{"compound": "a Si vacancy near the interface of nitrided SiO2 on the polar faces of 4H-SiC", "system": "1.3 Å into the 4H-SiC from interface 2, the C face, (000-1), of 4H-SiC against nitrided SiO2, at a site bonded to 2 C + 2 N", "method": "TASK", "remark": "one site in one model; one charge is only metastable; the same calculation in HSE06 missed its lab check", "-3/-4 trap level above the valence band edge of 4H-SiC [eV]": 3.96}